Computed values

| formula | system | theory | remark | net s spin on the atom (in its PAW sphere) [electrons] | net p spin on the atom (in its PAW sphere) [electrons] | net d spin on the atom (in its PAW sphere) [electrons] |
|---|---|---|---|---|---|---|
| InGaZnO4 in the amorphous phase | Ga atom (neighbours O at 1.85, 1.85 and 1.88 Å; nearest metal Ga at 2.78 Å; 1.86 Å from the defect) with the most spin in its sphere at an O vacancy holding one H (charge 0; as H on metal; the missing O was bonded to 1 Ga and 2 Zn; nearest metals Zn at 1.8 Å, Ga at 1.9 Å, Zn at 2.0 Å, Zn at 2.7 Å and Zn at 3.3 Å) | HSE06 on r2SCAN geometries | a learned potential made the glass; it may ionize in a larger cell; this form is never the stable one in HSE06 | 0.132 | 0.126 | 0.007 |